Calculated properties

amorphous indium gallium oxide with an atomic In:Ga ratio of 3:1, In atom (bonded to 7 O at 2.12 to 2.37 Å), sample 5, generated by quenching, no defect introduced by HSE06 on r2SCAN geometries (remark: such values missed their lab check, which had only other elements; a learned potential made the glass) => C_Q(¹¹⁵In) 197 MHz
amorphous multicomponent oxide with In, Ga and Zn cations in a mole ratio of 5:1:6, In atom (with a share of the trapped electrons; neighbours O at 2.16, 2.18 and 2.21 Å; nearest metal Zn at 3.06 Å; 2.33 Å from the defect) at an O vacancy holding two H (charge 0; as one H on metal and a hydroxyl; the missing O was bonded to 2 In and 1 Ga; nearest metals Ga at 1.9 Å, In at 2.3 Å, In at 2.5 Å, Zn at 3.2 Å and Zn at 3.8 Å) by LAK on r2SCAN geometries (remark: such values missed their lab check, which had only other elements; a learned potential made the glass; it may ionize in a larger cell) => C_Q(¹¹⁵In) -264 MHz, EFG asymmetry parameter η 0.50
amorphous indium gallium oxide with an atomic In:Ga ratio of 2:1, In atom (bonded to 6 O; 3.60 Å from the defect) at an O vacancy holding one H (charge -1; as H on metal; the missing O was bonded to 1 In and 2 Ga; nearest metals In at 1.7 Å, Ga at 1.9 Å, Ga at 2.4 Å, In at 3.2 Å and Ga at 3.4 Å) by LAK on r2SCAN geometries (remark: such values missed their lab check, which had only other elements; a learned potential made the glass; it may ionize in a larger cell; metals trap two of the electrons, and in HSE06 such forms are almost never as stable as charge +1) => C_Q(¹¹⁵In) 318 MHz
amorphous multicomponent oxide with In, Ga and Zn cations in a mole ratio of 2:3:1, In atom (bonded to 5 O; 3.23 Å from the defect) at an O vacancy (charge +2; the missing O was bonded to 1 In, 1 Ga and 1 Zn; nearest metals Zn at 2.3 Å, In at 2.4 Å, Ga at 2.6 Å, In at 3.0 Å and In at 3.2 Å) by HSE06 on r2SCAN geometries (remark: such values missed their lab check, which had only other elements; a learned potential made the glass; includes a lasting rearrangement of the glass) => C_Q(¹¹⁵In) 201 MHz
amorphous multicomponent oxide with In, Ga and Zn cations in a mole ratio of 3:2:1, In atom (bonded to 5 O; to 6 O without the defect; 2.34 Å from the defect) at an O vacancy (charge +2; the missing O was bonded to 4 In; nearest metals In at 2.3 Å, In at 2.4 Å, In at 2.6 Å, In at 2.7 Å and Ga at 3.3 Å) by HSE06 on r2SCAN geometries (remark: such values missed their lab check, which had only other elements; a learned potential made the glass; the structure isn't a minimum in HSE06) => C_Q(¹¹⁵In) 78 MHz
amorphous In-Ga-Zn oxide (In:Ga:Zn = 1:3:6), In atom (bonded to 4 O; 3.60 Å from the defect) at an O vacancy with one H 3.6 Å away (charge -1; as H on metal; the missing O was bonded to 4 Zn; the metals nearest to the vacant site are Zn at 1.6 Å, In at 1.6 Å, Zn at 1.9 Å, Zn at 3.3 Å and Zn at 3.5 Å) by DFT (r2SCAN) (remark: such values missed their lab check, which had only other elements; a learned potential made the glass; metals trap two of the electrons, and in HSE06 such forms are almost never as stable as charge +1; the sign means little, as η is near 1) => C_Q(¹¹⁵In) 254 MHz, EFG asymmetry parameter η 0.92
amorphous multicomponent oxide with In, Ga and Zn cations in a mole ratio of 10:1:1, In atom (bonded to 6 O; 3.72 Å from the defect) at an O vacancy with one H 3.3 Å away (charge -1; as H on metal; the missing O was bonded to 2 Ga and 1 Zn; the metals nearest to the vacant site are Ga at 1.6 Å, In at 2.0 Å, Ga at 2.2 Å, Zn at 3.3 Å and In at 3.7 Å) by LAK on r2SCAN geometries (remark: such values missed their lab check, which had only other elements; a learned potential made the glass; it may ionize in a larger cell; metals trap two of the electrons, and in HSE06 such forms are almost never as stable as charge +1; includes a lasting rearrangement of the glass) => C_Q(¹¹⁵In) -206 MHz
amorphous In-Ga-Zn oxide (In:Ga:Zn = 1:2:1), In atom (bonded to 6 O at 2.16 to 2.50 Å), defect-free, quenched sample 7 by HSE06 on r2SCAN geometries (remark: such values missed their lab check, which had only other elements; a learned potential made the glass) => C_Q(¹¹⁵In) 130 MHz
amorphous multicomponent oxide with In, Ga and Zn cations in a mole ratio of 2:1:3, In atom (bonded to 5 O; to 6 O without the defect; 2.49 Å from the defect) at an O vacancy with one H 3.7 Å away (charge +1; as H on metal; the missing O was bonded to 3 In and 2 Zn; the metals nearest to the vacant site are Zn at 2.2 Å, In at 2.2 Å, In at 2.3 Å, In at 2.5 Å and Zn at 2.5 Å) by LAK on r2SCAN geometries (remark: such values missed their lab check, which had only other elements; a learned potential made the glass) => C_Q(¹¹⁵In) -221 MHz
amorphous In-Zn oxide (In:Zn = 5:1), In atom (bonded to 5 O; 3.60 Å from the defect) at an O vacancy (charge +2; the missing O was bonded to 2 In and 1 Zn; nearest metals Zn at 2.3 Å, In at 2.3 Å, In at 2.5 Å, Zn at 3.0 Å and Zn at 3.1 Å) by HSE06 on r2SCAN geometries (remark: such values missed their lab check, which had only other elements; a learned potential made the glass; the sign means little, as η is near 1) => C_Q(¹¹⁵In) 218 MHz
amorphous In₂O₃, In atom (bonded to 5 O; 2.94 Å from the defect) at interstitial H (charge -1; as a hydroxyl; nearest metals In at 2.4 Å, In at 2.5 Å, In at 2.7 Å, In at 2.9 Å and In at 2.9 Å) by HSE06 on r2SCAN geometries (remark: such values missed their lab check, which had only other elements; a learned potential made the glass; it may ionize in a larger cell; metals trap two of the electrons, and in HSE06 such forms are almost never as stable as charge +1; includes a lasting rearrangement of the glass) => C_Q(¹¹⁵In) 281 MHz
amorphous multicomponent oxide with In, Ga and Zn cations in a mole ratio of 2:1:1, In atom (bonded to 6 O; 3.60 Å from the defect) at an O vacancy (charge +2; the missing O was bonded to 1 In and 2 Ga; nearest metals Ga at 1.7 Å, Ga at 2.2 Å, In at 2.3 Å, Zn at 3.1 Å and In at 3.3 Å) by HSE06 on r2SCAN geometries (remark: such values missed their lab check, which had only other elements; a learned potential made the glass; includes a lasting rearrangement of the glass) => C_Q(¹¹⁵In) -180 MHz
amorphous multicomponent oxide with In, Ga and Zn cations in a mole ratio of 1:1:4, In atom (bonded to 6 O; 2.70 Å from the defect) at an O vacancy holding two H (charge +2; as one H on metal and a hydroxyl; the missing O was bonded to 2 In and 2 Zn; nearest metals In at 1.9 Å, Zn at 2.1 Å, Zn at 2.2 Å, Ga at 3.1 Å and In at 3.2 Å) by HSE06 on r2SCAN geometries (remark: such values missed their lab check, which had only other elements; a learned potential made the glass; the sign means little, as η is near 1) => C_Q(¹¹⁵In) 243 MHz
amorphous multicomponent oxide with In, Ga and Zn cations in a mole ratio of 3:1:1, In atom (neighbours O at 2.09, 2.12, 2.14 and 2.21 Å; H at 1.75 Å; nearest metal Ga at 3.11 Å; 1.75 Å from the defect) at an O vacancy with one H 2.2 Å away (charge -1; as H on metal; the missing O was bonded to 4 In; the metals nearest to the vacant site are In at 1.8 Å, In at 2.0 Å, In at 2.4 Å, In at 2.6 Å and In at 3.7 Å) by HSE06 on r2SCAN geometries (remark: such values missed their lab check, which had only other elements; a learned potential made the glass; it may ionize in a larger cell; metals trap two of the electrons, and in HSE06 such forms are almost never as stable as charge +1) => C_Q(¹¹⁵In) 293 MHz, EFG asymmetry parameter η 0.81
amorphous multicomponent oxide with In, Ga and Zn cations in a mole ratio of 2:1:2, In atom (neighbours O at 2.11, 2.14, 2.20, 2.23 and 2.37 Å; H at 1.92 Å; nearest metal Zn at 2.96 Å; 1.92 Å from the defect) at an O vacancy holding one H (charge -1; as H on metal; the missing O was bonded to 3 In and 1 Ga; nearest metals Ga at 1.8 Å, In at 2.2 Å, In at 2.4 Å, In at 2.5 Å and Ga at 3.4 Å) by DFT (r2SCAN) (remark: such values missed their lab check, which had only other elements; a learned potential made the glass; it may ionize in a larger cell; metals trap two of the electrons, and in HSE06 such forms are almost never as stable as charge +1) => C_Q(¹¹⁵In) 223 MHz, EFG asymmetry parameter η 0.31
amorphous indium zinc oxide with an atomic In:Zn ratio of 1:3, In atom (bonded to 5 O; to 6 O without the defect; 2.17 Å from the defect) at an O vacancy holding one H (charge -1; as H on metal; the missing O was bonded to 1 In and 3 Zn; nearest metals Zn at 1.5 Å, Zn at 1.9 Å, In at 2.2 Å, Zn at 2.7 Å and Zn at 2.9 Å) by DFT (r2SCAN) (remark: such values missed their lab check, which had only other elements; a learned potential made the glass; it may ionize in a larger cell; metals trap two of the electrons, and in HSE06 such forms are almost never as stable as charge +1) => C_Q(¹¹⁵In) -265 MHz, EFG asymmetry parameter η 0.18
amorphous indium zinc oxide with an atomic In:Zn ratio of 2:1, In atom (bonded to 5 O and 1 H; to 6 O without the defect; 2.40 Å from the defect) at an O vacancy holding two H (charge 0; as two H on metals; the missing O was bonded to 4 In; nearest metals In at 1.7 Å, In at 2.4 Å, In at 2.4 Å, In at 2.8 Å and Zn at 3.7 Å) by DFT (r2SCAN) (remark: such values missed their lab check, which had only other elements; a learned potential made the glass; includes a lasting rearrangement of the glass) => C_Q(¹¹⁵In) -87 MHz, EFG asymmetry parameter η 0.64
amorphous indium gallium oxide with an atomic In:Ga ratio of 1:2, In atom (bonded to 5 O; 2.86 Å from the defect) at interstitial H (charge +1; as a hydroxyl; nearest metals Ga at 2.2 Å, Ga at 2.4 Å, Ga at 2.5 Å, In at 2.9 Å and Ga at 3.3 Å) by HSE06 on r2SCAN geometries (remark: such values missed their lab check, which had only other elements; a learned potential made the glass) => C_Q(¹¹⁵In) 139 MHz
amorphous multicomponent oxide with In, Ga and Zn cations in a mole ratio of 4:1:1, In atom (with a share of the trapped electrons; neighbours O at 2.15, 2.18, 2.24, 2.27 and 2.30 Å; nearest metal In at 2.86 Å; 3.89 Å from the defect) at interstitial H (charge -1; as a hydroxyl; nearest metals Zn at 2.4 Å, In at 2.6 Å, In at 2.7 Å, In at 3.0 Å and In at 3.3 Å) by DFT (r2SCAN) (remark: such values missed their lab check, which had only other elements; a learned potential made the glass; metals trap two of the electrons, and in HSE06 such forms are almost never as stable as charge +1; includes a lasting rearrangement of the glass; the sign means little, as η is near 1) => C_Q(¹¹⁵In) 64 MHz, EFG asymmetry parameter η 0.80
a-InGaZnO₄ model prepared by cooling at 3 K/ps, In atom (bonded to 6 O at 2.10 to 2.55 Å), sample 6, generated by quenching, no defect introduced by DFT (r2SCAN) (remark: such values missed their lab check, which had only other elements; a learned potential made the glass; the sign means little, as η is near 1) => C_Q(¹¹⁵In) -249 MHz, EFG asymmetry parameter η 1
amorphous indium gallium oxide with an atomic In:Ga ratio of 1:5, In atom (bonded to 5 O at 2.06 to 2.21 Å), sample 5, generated by quenching, no defect introduced by DFT (r2SCAN) (remark: such values missed their lab check, which had only other elements; a learned potential made the glass) => C_Q(¹¹⁵In) -223 MHz, EFG asymmetry parameter η 0.65
amorphous indium gallium oxide with an atomic In:Ga ratio of 1:1, In atom (bonded to 6 O; to 5 O without the defect; 3.09 Å from the defect) at interstitial H (charge -1; as H on metal; nearest metals Ga at 1.7 Å, In at 1.8 Å, Ga at 2.7 Å, In at 3.1 Å and Ga at 3.3 Å) by HSE06 on r2SCAN geometries (remark: such values missed their lab check, which had only other elements; a learned potential made the glass; usually not the lowest form at this charge; includes a lasting rearrangement of the glass) => C_Q(¹¹⁵In) -144 MHz
amorphous multicomponent oxide with In, Ga and Zn cations in a mole ratio of 4:2:3, In atom (bonded to 6 O; 3.61 Å from the defect) at an O vacancy holding one H (charge -1; as H on metal; the missing O was bonded to 2 In and 1 Ga; nearest metals In at 1.8 Å, In at 1.8 Å, Ga at 2.1 Å, In at 3.1 Å and Ga at 3.2 Å) by LAK on r2SCAN geometries (remark: such values missed their lab check, which had only other elements; a learned potential made the glass; it may ionize in a larger cell; metals trap two of the electrons, and in HSE06 such forms are almost never as stable as charge +1) => C_Q(¹¹⁵In) 220 MHz
amorphous indium zinc oxide with an atomic In:Zn ratio of 1:2, In atom (bonded to 5 O; 3.10 Å from the defect) at an O vacancy with one H 2.4 Å away (charge -1; as H on metal; the missing O was bonded to 2 In and 2 Zn; the metals nearest to the vacant site are In at 1.8 Å, Zn at 2.2 Å, In at 2.4 Å, Zn at 2.4 Å and Zn at 3.5 Å) by HSE06 on r2SCAN geometries (remark: such values missed their lab check, which had only other elements; a learned potential made the glass; it may ionize in a larger cell; metals trap two of the electrons, and in HSE06 such forms are almost never as stable as charge +1) => C_Q(¹¹⁵In) -157 MHz